Simulation summary

Formula & System & Theory & Remark & Result \\
\hline
bare WC(0001), ending in W & inhibitor layer of (dimethylamino)trimethylsilane (bound by SiMe3(NMe2) → SiC4H12N* + CH3*), 0.88 nm² cell & optB88-vdW//r²SCAN+rVV10 & r2SCAN+rVV10 missed its lab check on layers' densities and losses; another form of the layer is likelier; sensitive to the site; this form may be reached only by further steps & mean reaction energy of the molecules added between 0 and 1.1 per nm² -2.98 eV \\
Si0.5Ge0.5(100), with OH on each dimer's Si and H on its Ge, on alternate sides of the row & reaction O-[C3H9Si]* + MoCl5 → O-MoCl4* + [C3H9Si]Cl at a full inhibitor layer of (dimethylamino)trimethylsilane (bound by SiMe3(NMe2) + H* → SiC3H9* + C2H7N; 3.3 per nm²), 1.22 nm² cell & rev-vdW-DF2//r²SCAN+rVV10 & not checked against measurements; a higher saddle may lie on the way; an electron may have moved between the precursor and the surface; from a constrained structure, not a true saddle; one random arrangement of the alloy & ΔE$_{TS}$ (vs. separated reactants) 3.10 eV; E$_{a}$ from the adsorbed state 3.79 eV \\
bare Pnma-NiSi(010) (b < a, c) & (cyclopentadienyl)tris(dimethylamido)hafnium adsorbed, 1.13 nm² cell & r²SCAN+rVV10 & the slab has a lower form & change in the cell's dipole moment on adsorption (positive if its positive end points outward) 1.07 e Å; adsorbate-induced work function shift -1.71 eV; ZPVE contribution to the adsorption energy 0.09 eV; adsorption entropy ΔS$_{ads}$ at 250 °C and 1 bar, harmonic approximation -272 J/(mol K) \\
OH-terminated disordered RuO$_{2}$ layer on Ru(0001) at 3.8 OH/nm², modelling native ruthenium oxide & reaction Ru(EtCp)2 → Ru(EtCp)* + EtCp* (Ru(EtCp)2 = bis(ethylcyclopentadienyl)ruthenium), 1.57 nm² cell, gas at 10 Pa & transition-state theory on rev-vdW-DF2//r²SCAN+rVV10 & this method missed its lab check on sticking probabilities; a lower path may exist; its electronic state is in doubt; one patch of a glass that a learned potential made; the product can fall back, so it assumes a further step that takes 1 s; the saddle covers only part of the step; with estimated vibrations & log₁₀ of the net reaction rate per surface site (s⁻¹) at 150 °C, side reactions ignored -25.0; log₁₀ of the net reaction rate per surface site (s⁻¹) at 250 °C, side reactions ignored -23.2; log₁₀ of the net reaction rate per surface site (s⁻¹) at 350 °C, side reactions ignored -21.9; log₁₀ of the net reaction rate per surface site (s⁻¹) at 450 °C, side reactions ignored -20.9 \\